AlRuPdIn (space group F-43m) was studied in DFT (r2SCAN), where its electronic density of states near the Fermi level (within about 0.2 eV) equals 0.401 states/eV per atom and its average Fermi velocity equals 5.076 10⁵ m/s.
Within hybrid DFT (HSE06), stannite Cu2CdSiTe4 (space group I-42m) (+3% biaxial strain in the (110) plane) is found to have a computed direct band gap of 1.022 eV, an energy relative to the unstrained structure of 14.46 meV/atom and an avg. in-plane stress (+ = tension) of 2.644 GPa.